Computed values

Task: estimate the r2SCAN result for TiNi4 [R-3m].
Answer: enthalpy of formation 0.04 eV/atom

Q: What does LDA give for CaCdSi2O6 [P4/mmm] (1 + 1 superlattice) (remark: doubtful: it includes the strain energy of another functional's geometry)?
A: The enthalpy of formation is -2.75 eV/atom.

Q: What does PET-OMat-S (machine-learned potential) give for Fe2PtPdSi2 [P4mm]?
A: The enthalpy of formation is -0.46 eV/atom.

Q: What does PBEsol give for NbAlCo4 [F-43m] (1 + 1 superlattice)?
A: The enthalpy of formation is -0.28 eV/atom.

Task: estimate the SOGGA result for Nb2Mo2C3 [R3m] (4 + 4 superlattice) (remark: doubtful: it includes the strain energy of another functional's geometry).
Answer: enthalpy of formation -0.34 eV/atom

Q: What does r2SCAN+SOC give for Ba3PtAu8 [R-3m] (remark: doubtful: it includes the strain energy of another functional's geometry)?
A: The enthalpy of formation is -0.57 eV/atom.

Q: What does r2SCAN give for PdPt2NiSiGe [P3m1] (2 + 2 superlattice)?
A: The enthalpy of formation is -0.48 eV/atom.

Q: What does MACE-MPA-0 (machine-learned potential) give for HfTe2 [P63mc]?
A: The enthalpy of formation is -0.86 eV/atom.

Q: What does PET-OMat-S (machine-learned potential) give for ZnSbP [R3m]?
A: The enthalpy of formation is 0.16 eV/atom.

Task: estimate the PBEsol result for MnMoCo2Ni4 [P4/mmm] (2 + 2 superlattice).
Answer: enthalpy of formation -0.03 eV/atom

Task: estimate the r2SCAN result for diindium selenide (In2Se) [R-3m].
Answer: enthalpy of formation -0.38 eV/atom

Task: estimate the SCAN result for ZrTiTe4 [C2/m] (remark: doubtful: it includes the strain energy of another functional's geometry).
Answer: enthalpy of formation -0.85 eV/atom

Q: What does LDA give for UCo4Sn [F-43m]?
A: The enthalpy of formation is -0.17 eV/atom.

Task: estimate the PBEsol result for Y4Ru2Zn2BC [P4/mmm] (1 + 1 superlattice).
Answer: enthalpy of formation -0.33 eV/atom

Task: estimate the PET-OMat-S (machine-learned potential) result for ZrTaNbN [P4mm] (1 + 1 superlattice).
Answer: enthalpy of formation -0.87 eV/atom

Task: estimate the MACE-MPA-0 (machine-learned potential) result for GdLuTi4Ir4 [P4/nmm] (2 + 2 superlattice).
Answer: enthalpy of formation -0.82 eV/atom